r2SCAN on HSE06 geometries run on c-In2O3, fluorine-molybdenum pair (F_i–Mo_In), charge 0, spin 1, on the In site with 6 O at a mean 2.19 Å, about C1 symmetry, nucleus: In with 6 O at 2.11 to 2.21 Å, 3.41 Å from the atom with the most spin (remark: the isotropic part lacks core polarization) finished: isotropic hyperfine coupling constant a_iso for ¹¹⁵In = 96.2 MHz, ¹¹⁵In dipolar hyperfine coupling T (A∥ = A_iso + 2T) = 0.85 MHz